Compound	Space group	System	Functional	Remark	Result
a free-standing (011) film of 8 cation layers cut from polar orthorhombic (Pca21) HfO2	-	polar axis c, at +1.5% biaxial strain, bare	HSE06 on r2SCAN+rVV10 geometries	this method missed its lab check; it may have no barrier to the lower form; only metastable; the k-mesh can miss a band edge	IP (bulk VBM, P⁺ surface) 6.06 eV; depth of the bulk valence band maximum below the vacuum level of the negative polar face 7.89 eV
adlayer of atomic Pt on Pt(111)	-	cell cross-section 1.29 nm^2	rev-vdW-DF2	not checked against measurements; at best metastable in rev-vdW-DF2; lies above a mixture of thinner and denser layers in rev-vdW-DF2	E_f per adsorbate at 15.5 nm⁻² (average, referenced to bulk Pt) 0.09 eV
(Li, Y)-codoped w-ZnO with Li on 16.7% and Y on 16.7% of cation sites	-	fully relaxed, single Zn32Li8Y8O48 SQS	LDA	not checked against measurements	electromechanical coupling coefficient k_t² 11.9 %
dissociation of adsorbed CH3CCCCH2 into adsorbed CH2CCCCH2 and H on the Co/Si-terminated CoSi2(110) surface	-	-	RPBE//rev-vdW-DF2	not checked against measurements	reaction energy with each species adsorbed separately 0.69 eV
amorphous Ga-Zn oxide (Ga:Zn = 5:1)	-	Ga atom (with a share of the trapped electrons; neighbours O at 1.84, 1.95 and 1.95 Å; nearest metal Ga at 2.41 Å; 2.42 Å from the defect) at interstitial H (charge -1; as a hydroxyl; nearest metals Ga at 2.3 Å, Ga at 2.4 Å, Ga at 2.4 Å, Ga at 2.9 Å and Ga at 3.0 Å)	HSE06 on r2SCAN geometries	such values missed their lab check; a learned potential made the glass; metals trap two of the electrons, and in HSE06 such forms are almost never as stable as charge +1	C_Q (e²qQ/h) of ⁷¹Ga -25.4 MHz; EFG asymmetry parameter η 0.85
gas-phase reaction Ba(iPrCp)2 → Ba(iPrCp) + iPrCp	-	-	a collision-limit estimate on CCSD(T)//PBE0-D3(BJ)	not checked against measurements	log10 of the upper-bound first-order rate constant (s⁻¹) in the high-pressure limit at 200 °C -20.0; log10 of the upper-bound first-order rate constant (s⁻¹) in the high-pressure limit at 300 °C -12.8; log10 of the upper-bound first-order rate constant (s⁻¹) in the high-pressure limit at 400 °C -7.7
a-SiO2 (4.1 F/nm²)	-	surface O atom (bonded to Si, and to C of the adsorbate; 2.1 Å below the adsorbate-free surface's top heavy atom) beside reacted butanal (inserted into a surface Si-O bond), 0.69 nm⁻² coverage	r2SCAN+rVV10	one small patch, and a learned potential made the glass; the surface is metastable, as it has a lower form; other products may be lower	r(O-Si) 1.61 Å; substrate–adsorbate bond distance d(O–C) 1.41 Å
SiHCl3* → SiCl3* + H* on O-precovered, Si-terminated tetragonal MoSi2(112) (12.1 O/nm²)	-	cell cross-section 1.24 nm^2	harmonic transition-state theory on optB88-vdW//rev-vdW-DF2	the same calculation in rev-vdW-DF2 missed its lab check on clean surfaces' barriers; the layer has a lower arrangement that the search missed; the surface itself rearranges; may include a further rebuilding of the surface; only an estimate, as no saddle converged	base-10 logarithm of the reaction probability per incident gas molecule at 300 °C, if not blocked by the layer -7.0
clean (001)-oriented C54 TiSi2 surface	-	surface Si atom (bonded to 3 Si and 3 Ti, and to O and Ru of the adsorbate; 0.3 Å below the adsorbate-free surface's top heavy atom) beside reacted RuO4 (split into O3Ru (on Si and Ti) and O (on Si and Ti)), 0.64 nm⁻² coverage	RPBE ΔSCF on r2SCAN+rVV10 geometries	its lab check passed, but had no case like this; the thin slab distorts; the surface is metastable, as it has a lower form; other products may be lower	Fermi-referenced Si 2p3/2 XPS binding energy calibrated to a single measured peak 99.99 eV; ΔBE(Si 2p3/2) vs. the substrate peak 0.91 eV
amorphous In-Ga-Zn-O (In:Ga:Zn = 1:1:2)	-	In atom (bonded to 5 O; to 6 O without the defect; 3.89 Å from the defect) at interstitial H (charge -1; as a hydroxyl; nearest metals Ga at 2.5 Å, In at 2.7 Å, Ga at 2.8 Å, In at 3.0 Å and Zn at 3.1 Å)	LAK on r2SCAN geometries	such values missed their lab check, which had only other elements; a learned potential made the glass; the structure isn't a minimum in HSE06; metals trap two of the electrons, and in HSE06 such forms are almost never as stable as charge +1; includes a lasting rearrangement of the glass	nuclear quadrupole interaction constant C_Q(¹¹⁵In) -172 MHz
TaBe3	#166	r2SCAN-optimized geometry	LAK	-	Fermi velocity averaged over the Fermi surface 5.17 ×10⁵ m/s
bare RuAl (110) substrate	-	Al atom (in AlCl2; bonded to 2 Cl, and to 2 Ru of the surface) of reacted AlCl3 (split into AlCl2 (on Ru) and Cl (on Al and Ru)), 1.00 nm⁻² coverage	r2SCAN+rVV10	other products may be lower	minimum bond distance r_min(Al–Cl) 2.10 Å; longest Al–Cl bond length 2.23 Å; min. Al-Ru bond length (to surface) 2.42 Å; longest Al–Ru bond length to the surface 2.67 Å; height z (z = 0 at the top heavy atom of the adsorbate-free surface) 2.1 Å
low-density a-InGaZnO4 (ρ = 5.24 g/cm³)	-	O atom (bonded to 1 In and 3 Zn; 3.28 Å from the defect) at interstitial H (charge -1; as a hydroxyl; nearest metals Zn at 2.7 Å, In at 2.8 Å, Ga at 2.8 Å, In at 3.0 Å and Zn at 3.1 Å)	r2SCAN	not checked against measurements; a learned potential made the glass; metals trap two of the electrons, and in HSE06 such forms are almost never as stable as charge +1; includes a lasting rearrangement of the glass; without the cell's charged background, about 0.2 eV higher per unit of positive charge; with the core hole its sign may differ	initial-state O 1s core-level binding energy shift relative to the O average in the defect-free film 0.00 eV; initial-state contribution to the O 1s binding energy shift, referenced to the same atom with no defect present 0.04 eV
zinc-blende ZnTe	-	Fe-for-Zn substitution (FeZn)	r2SCAN+rVV10 with HSE06 band edges	such peaks were too low in GaN; this method missed its lab check on levels	peak emission energy Eem for hole capture at charge -1 (if radiative) 1.40 eV
Si–Si bond cleavage in the SiGe cluster model Si(GeH3)(SiH3)(OH)-SiH3 by OH⁻ in aqueous solution	-	3 extra explicit H2O, [etchant] = 1 M, associative pathway	LC-ωPBE-D3(BJ)/SMD//B3LYP-D4	this method missed its lab check	Gibbs free energy of the product complex relative to the separated reactants at 25 °C -80.5 kJ/mol
Al adatom on Al(111), 1.5% biaxial tension	-	-	transition-state theory on r2SCAN+rVV10	not checked against measurements; only a scale, as the barrier is under 3 kT	hopping rate per path in the easiest direction at 25 °C 4.4e+11 s⁻¹; hopping rate per path in the easiest direction at 100 °C 6.8e+11 s⁻¹; hopping rate per path in the easiest direction at 250 °C 1.1e+12 s⁻¹; hopping rate per path in the easiest direction at 400 °C 1.4e+12 s⁻¹
Si2N2O	Cmc21	F on O's site next to interstitial H, charge -1, spin 1/2, about Cs symmetry, nucleus: Si with 1 H at 1.76 Å, 3 N at 1.79 to 1.81 Å, 1 F at 1.90 Å and 1 Si at 2.47 Å, with the most spin, mean of 2 alike	HSE06	this charge is never the stable one; the isotropic part lacks core polarization	eigenvalue of A(²⁹Si) closest to zero -251 MHz; middle principal silicon-29 HFC value by magnitude -254 MHz; largest-magnitude principal component of A(²⁹Si) -324 MHz
reaction Ni(acac)2* → Ni(CH3C(O)CC(CH3)O)(acac)* + H* on Al/Ni-terminated NiAl(110) precovered with 21.9 Ni per nm²	-	1.64 nm² cell, acac: acetylacetonate	rev-vdW-DF2	the surface itself rearranges; the program warned about an electronic state	dTS(C-H), breaking bond 1.84 Å; magnitude of the TS imaginary frequency with the slab atoms held fixed 629 1/cm; total net Bader charge of the adsorbed species in the TS geometry -0.87 e; ΔZPE‡ (forward) -0.22 eV
4H-SiC	P63mc	Ni on Si's site, on the hexagonal site of Si, net spin 2 μB at charge 0 and 3 μB at charge -1	r2SCAN + one-dimensional multiphonon theory with HSE06 coupling	from an extrapolated curve; other routes probably dominate; such values missed their lab check badly, and real capture can be far faster	direct nonradiative multiphonon hole capture cross section at T = 300 K, initial charge state -1 4.4e-15 cm²
gaseous Nb(NEt2)2	-	name: bis(diethylamido)niobium	binary-encounter-Bethe (BEB) theory on Hartree-Fock orbitals with an ωB97M-V threshold	not checked against measurements; Hartree-Fock's electronic state may differ from DFT's	total electron impact ionisation cross-section at 50 eV 29.8 Å²; total electron impact ionisation cross-section at 70 eV 31.5 Å²; total electron impact ionisation cross-section at 100 eV 30.6 Å²; total electron impact ionisation cross-section at 200 eV 24.2 Å²; total electron impact ionisation cross-section at 500 eV 14.2 Å²; total electron impact ionisation cross-section at 1000 eV 8.58 Å²
a-Al2O3 with an OH site density of 7.2 sites/nm²	-	reaction EtOH → OEt* + H* (by O-H scission; EtOH = ethanol), in-plane cell area 1.11 nm², pressure of the gas 10 Pa	transition-state theory on optB88-vdW//r2SCAN+rVV10	r2SCAN+rVV10 missed its lab check on sticking probabilities; one patch of a glass that a learned potential made; the slab has a lower form; with estimated vibrations	common logarithm of the forward reaction rate coefficient (per second, from the adsorbed state) at 250 °C 8.5
gas-phase reaction CH3CH2I → C2H4 + HI	-	-	r2SCAN-D4//PBE0-D3(BJ)	the same calculation in ωB97M-V missed its lab check on main-group barriers	Eyring activation enthalpy at 298 K (single step) 198.3 kJ/mol
a-In-Zn-O (cation ratio In:Zn = 1:5)	-	interstitial H (charge 0; with a neutral H atom or a hole on O)	HSE06 on r2SCAN geometries	not checked against measurements; a learned potential made the glass; such forms are almost never the stable ones; some sites aren't minima in HSE06; some sites ionize in HSE06	standard deviation σ of the entire electron paramagnetic resonance spectrum due to indium, gallium and hydrogen hyperfine splittings, mean of 10 sites 15.4 mT; total In, Ga and H hyperfine broadening of the ESR signal (1σ), lowest of 10 sites 10.9 mT; rms width of the whole ESR spectrum from In, Ga and H hyperfine splittings (largest of 10 sites) 27.9 mT; spread in overall ESR rms width from combined In, Ga and H hfs (1σ over 10 sites) 5.1 mT
gas-phase dissociative electron attachment e⁻ + Ta(NtBu)(NEt2)3 → Ta(NtBu)(NEt2)2 + NEt2⁻	-	-	B2GP-PLYP-D3(BJ)//ωB97X-D3(BJ)	not checked against measurements	thermochemical threshold at 0 K 3.47 eV
beta-Si3N4	P63/m	Ti on Si's site next to a vacancy of N, charge -3, spin 1, on the N site with 3 Si at a mean 1.74 Å, about Cs symmetry, nucleus: N with 3 Si at 1.71 to 1.83 Å, 3.76 Å from the atom with the most spin, mean of 2 alike	r2SCAN on HSE06 geometries	the ground state is unsure; in a test radical the isotropic part was over 25% off the all-electron value	isotropic part of the nitrogen-14 hyperfine tensor 6.25 MHz; axial part b of the ¹⁴N hyperfine interaction (A∥ = a_iso + 2b) 0.37 MHz
SrAg5	#191	r2SCAN-optimized geometry	HSE06 + Boltzmann transport with a constant relaxation time	the same calculation in r2SCAN missed its lab check on Hall coefficients for a constant mean free path	ordinary Hall effect (OHE) coefficient in a weak a-axis magnetic field at 295 K (negative for electrons) -0.553 ×10⁻¹⁰ m³/C; ordinary Hall coefficient R0 in the low-field limit (T = 295 K, H ∥ c, negative for electrons) -2.61 ×10⁻¹⁰ m³/C; ordinary ⟨RH⟩ (295 K, B → 0, orientation average) -1.24 ×10⁻¹⁰ m³/C
gaseous Te(SH)	-	name: (sulfanyl)tellurium	B2GP-PLYP-D3(BJ)//ωB97X-D3(BJ)	not checked against measurements	VIE 8.47 eV; electron affinity at the fixed neutral geometry 1.80 eV; adiabatic electron affinity 1.96 eV; vertical detachment energy (VDE) of the anion 1.97 eV
C adatom on a freestanding h-BN monolayer	-	-	r2SCAN+rVV10	not checked against measurements	binding energy of the free neutral atom to the sheet (positive if bound) 1.08 eV
aqueous cleavage of the Si-O bond of Si(OH)2(O⁻)-OSiH3 (a cluster model of SiO2 in an alkali) by HF with H3O⁺	-	3 more waters included explicitly, 1 mol dm⁻³ etchant with its components already associated, proceeds associatively	PBE0-D3(BJ)/SMD//B3LYP-D4	this method missed its lab check; the change with temperature is unreliable	log10 k (Eyring, per bond, k in s⁻¹, 80 °C, 1 M preassociated etchant) 7.0
Hf0.5Zr0.5O2:Ge (Pca2₁, Ge on 6.25% of cation sites)	-	epitaxially strained to the (111) plane of the polar phase at -2% biaxial strain, in its own lowest-energy orientation, single Hf15Zr15Ge2O64 SQS	r2SCAN+rVV10	-	mean qB(Ge) 2.53 e; mean qB(Hf) 2.72 e; mean qB(Zr) 2.69 e; mean qB(O) -1.35 e
amorphous In-Ga-Zn oxide (In:Ga:Zn = 3:1:2)	-	In atom (neighbours O at 2.15, 2.17, 2.17, 2.21, 2.24 and 2.31 Å; nearest metal Zn at 3.14 Å; 4.86 Å from the defect) at an O vacancy (charge +1; the missing O was bonded to 2 In and 1 Ga; nearest metals Ga at 1.7 Å, In at 2.2 Å, In at 2.4 Å, Ga at 3.2 Å and Zn at 3.4 Å)	LAK on r2SCAN geometries	not checked against measurements; a learned potential made the glass; it may ionize in a larger cell; the isotropic part lacks core polarization; this form is never the stable one in HSE06	Fermi contact term for ¹¹⁵In 52.7 MHz; principal value of A(¹¹⁵In) with the smallest magnitude 51.0 MHz; intermediate-magnitude principal value of the ¹¹⁵In hyperfine tensor 51.3 MHz; largest-magnitude principal value of the ¹¹⁵In hyperfine tensor 56.0 MHz
gaseous Ga(allyl)3	-	name: tris(allyl)gallium	B2GP-PLYP-D3(BJ)//ωB97X-D3(BJ)	not checked against measurements	VIE 8.11 eV; adiabatic IE 7.48 eV; adiabatic electron affinity 0.49 eV; vertical detachment energy (VDE) of the anion 1.34 eV